{"compound": "amorphous Hf₀.₃₁Zr₀.₂₄Mg₀.₂₃Al₀.₂₂O₁.₆₆", "method": "r2SCAN+rVV10", "remark": "a learned potential made the glass; this method failed its lab check; its conductivities tend to be low", "100 K thermal conductivity by the Allen-Feldman (AF) method [W/mK]": 0.419, "150 K thermal conductivity by the Allen-Feldman (AF) method [W/mK]": 0.613, "200 K thermal conductivity by the Allen-Feldman (AF) method [W/mK]": 0.760, "250 K thermal conductivity by the Allen-Feldman (AF) method [W/mK]": 0.866, "400 K thermal conductivity by the Allen-Feldman (AF) method [W/mK]": 1.04, "500 K thermal conductivity by the Allen-Feldman (AF) method [W/mK]": 1.09}
{"compound": "amorphous Sn₀.₄Zn₀.₂₉Al₀.₁₈Ga₀.₁₃O₁.₅₅₅", "method": "r2SCAN+rVV10", "remark": "a learned potential made the glass; this method failed its lab check; its conductivities tend to be low", "100 K thermal conductivity by the Allen-Feldman (AF) method [W/mK]": 0.434, "150 K thermal conductivity by the Allen-Feldman (AF) method [W/mK]": 0.583, "200 K thermal conductivity by the Allen-Feldman (AF) method [W/mK]": 0.687, "250 K thermal conductivity by the Allen-Feldman (AF) method [W/mK]": 0.761, "400 K thermal conductivity by the Allen-Feldman (AF) method [W/mK]": 0.878, "500 K thermal conductivity by the Allen-Feldman (AF) method [W/mK]": 0.913}
{"compound": "amorphous Si₀.₉₁Zr₀.₀₉OxNy (N/(N+O) = 0.5)", "method": "r2SCAN+rVV10", "remark": "a learned potential made the glass; this method failed its lab check; its conductivities tend to be low", "100 K thermal conductivity by the Allen-Feldman (AF) method [W/mK]": 0.415, "150 K thermal conductivity by the Allen-Feldman (AF) method [W/mK]": 0.629, "200 K thermal conductivity by the Allen-Feldman (AF) method [W/mK]": 0.790, "250 K thermal conductivity by the Allen-Feldman (AF) method [W/mK]": 0.913, "400 K thermal conductivity by the Allen-Feldman (AF) method [W/mK]": 1.14, "500 K thermal conductivity by the Allen-Feldman (AF) method [W/mK]": 1.22}
{"compound": "amorphous Sn50Ge30Zn20 oxide", "method": "r2SCAN+rVV10", "remark": "a learned potential made the glass; this method failed its lab check; its conductivities tend to be low", "600 K thermal conductivity by the Allen-Feldman (AF) method [W/mK]": 0.859}
{"compound": "amorphous Ge₄₉Sb₁₈Se₃₃", "method": "r2SCAN+rVV10", "remark": "a learned potential made the glass; this method failed its lab check; its conductivities tend to be low", "100 K thermal conductivity by the Allen-Feldman (AF) method [W/mK]": 0.182, "150 K thermal conductivity by the Allen-Feldman (AF) method [W/mK]": 0.194, "200 K thermal conductivity by the Allen-Feldman (AF) method [W/mK]": 0.199, "250 K thermal conductivity by the Allen-Feldman (AF) method [W/mK]": 0.202, "400 K thermal conductivity by the Allen-Feldman (AF) method [W/mK]": 0.205, "500 K thermal conductivity by the Allen-Feldman (AF) method [W/mK]": 0.206}
{"compound": "amorphous In₀.₈Ga₀.₂O₁.₅", "method": "r2SCAN+rVV10", "remark": "a learned potential made the glass; this method failed its lab check; its conductivities tend to be low", "600 K thermal conductivity by the Allen-Feldman (AF) method [W/mK]": 0.889}
{"compound": "amorphous Al₀.₄₁Si₀.₂₆Mg₀.₁₉Sr₀.₁₄O₁.₄₆₅", "method": "r2SCAN+rVV10", "remark": "a learned potential made the glass; this method failed its lab check; its conductivities tend to be low", "100 K thermal conductivity by the Allen-Feldman (AF) method [W/mK]": 0.454, "150 K thermal conductivity by the Allen-Feldman (AF) method [W/mK]": 0.652, "200 K thermal conductivity by the Allen-Feldman (AF) method [W/mK]": 0.791, "250 K thermal conductivity by the Allen-Feldman (AF) method [W/mK]": 0.889, "400 K thermal conductivity by the Allen-Feldman (AF) method [W/mK]": 1.05, "500 K thermal conductivity by the Allen-Feldman (AF) method [W/mK]": 1.10}
{"compound": "amorphous Ge₄₀S₂₁Se₁₈Te₂₁", "method": "r2SCAN+rVV10", "remark": "a learned potential made the glass; this method failed its lab check; its conductivities tend to be low", "100 K thermal conductivity by the Allen-Feldman (AF) method [W/mK]": 0.153, "150 K thermal conductivity by the Allen-Feldman (AF) method [W/mK]": 0.164, "200 K thermal conductivity by the Allen-Feldman (AF) method [W/mK]": 0.169, "250 K thermal conductivity by the Allen-Feldman (AF) method [W/mK]": 0.171, "400 K thermal conductivity by the Allen-Feldman (AF) method [W/mK]": 0.174, "500 K thermal conductivity by the Allen-Feldman (AF) method [W/mK]": 0.174}